Simulation summary

Compound & Space group & Method & Remark & Excess enthalpy over a mechanical mixture of P-62m ZrPtGa and P-62m ZrPtAl [meV atom⁻¹] \\
\hline
Zr3Pt3AlGa2 & Amm2 & optB88-vdW & doubtful: it includes the strain energy of another functional's geometry & -2.751 \\